When ordered HgGe₀.₅Si₀.₅P₂ (space group I-4) is calculated with DFT (r2SCAN) (remark: signs depend on the cell's orientation), the Pockels coefficient (r63) is -5.40 pm/V, the Pockels coefficient (r41) is -4.57 pm/V, the Pockels coefficient (r51) is 0.37 pm/V and the Pockels coefficient (r13) is 0.26 pm/V.
When AlZnON (space group Pmc2₁) is calculated with DFT (r2SCAN) (remark: signs depend on the cell's orientation), the Pockels coefficient (r33) is 2.19 pm/V, the Pockels coefficient (r42) is -0.89 pm/V, the Pockels coefficient (r23) is -0.84 pm/V, the Pockels coefficient (r13) is -0.37 pm/V and the Pockels coefficient (r51) is -0.06 pm/V.
We ran DFT (r2SCAN) on brownmillerite barium indium oxide (remark: signs depend on the cell's orientation) and found that its Pockels coefficient (r33) is -2.57 pm/V, its Pockels coefficient (r13) is 2.34 pm/V, its Pockels coefficient (r51) is 1.35 pm/V, its Pockels coefficient (r23) is 0.73 pm/V and its Pockels coefficient (r42) is 0.48 pm/V.
We ran r2SCAN and r2SCAN+rVV10 on MgHgSn2P4 (space group I-4) (remark: signs depend on the cell's orientation) and found that its Pockels coefficient (r63) is -3.83 pm/V, its Pockels coefficient (r41) is -3.66 pm/V, its Pockels coefficient (r51) is -0.02 pm/V and its Pockels coefficient (r13) is 0.01 pm/V.
We ran r2SCAN and r2SCAN+rVV10 on barium hexafluoroarsenate (Ba(AsF₆)₂) (space group P1) (remark: signs depend on the cell's orientation) and found that its Pockels coefficient (r63) is 0.17 pm/V, its Pockels coefficient (r43) is -0.10 pm/V, its Pockels coefficient (r13) is 0.08 pm/V, its Pockels coefficient (r23) is -0.07 pm/V, its Pockels coefficient (r21) is 0.05 pm/V and its Pockels coefficient (r31) is 0.05 pm/V.
When MgZn3Te4 (space group I-42m) is calculated with r2SCAN and r2SCAN+rVV10 (remark: signs depend on the cell's orientation), the Pockels coefficient (r63) is 3.18 pm/V and the Pockels coefficient (r41) is 3.15 pm/V.
We ran DFT (r2SCAN) on Al₂CaSi₆O₁₆ (space group P1) (remark: signs depend on the cell's orientation) and found that its Pockels coefficient (r22) is -0.87 pm/V, its Pockels coefficient (r31) is -0.77 pm/V, its Pockels coefficient (r32) is -0.49 pm/V, its Pockels coefficient (r13) is 0.41 pm/V, its Pockels coefficient (r41) is 0.20 pm/V and its Pockels coefficient (r51) is 0.20 pm/V.
When GaInTe₃ (space group Cc) is calculated with r2SCAN and r2SCAN+rVV10 (remark: signs depend on the cell's orientation), the Pockels coefficient (r13) is 2.72 pm/V, the Pockels coefficient (r11) is 2.48 pm/V, the Pockels coefficient (r31) is 0.95 pm/V and the Pockels coefficient (r53) is -0.82 pm/V.
When ThCa₂Si₈O₂₀ (space group I422) is calculated with DFT (r2SCAN) (remark: signs depend on the cell's orientation), the Pockels coefficient (r41) is 0.25 pm/V.
When keatite silicon(IV) oxide is calculated with DFT (r2SCAN) (remark: signs depend on the cell's orientation), the Pockels coefficient (r41) is 0.15 pm/V.
We ran r2SCAN and r2SCAN+rVV10 on AsTeSe₂ (space group P1) (remark: signs depend on the cell's orientation) and found that its Pockels coefficient (r43) is 1.22 pm/V, its Pockels coefficient (r31) is -1.21 pm/V, its Pockels coefficient (r63) is -0.95 pm/V, its Pockels coefficient (r32) is 0.80 pm/V, its Pockels coefficient (r33) is 0.49 pm/V and its Pockels coefficient (r41) is -0.44 pm/V.
When Ba4CaCu2O6(CO3) (space group Amm2) is calculated with DFT (r2SCAN) (remark: Its Cu is formally divalent, but has no moment here. Opposed spins weren't tried, and may lie lower and have a far wider gap, so this state and its values may be false; signs depend on the cell's orientation), the Pockels coefficient (r13) is 0.97 pm/V, the Pockels coefficient (r51) is 0.76 pm/V, the Pockels coefficient (r33) is -0.53 pm/V, the Pockels coefficient (r42) is 0.17 pm/V and the Pockels coefficient (r23) is 0.06 pm/V.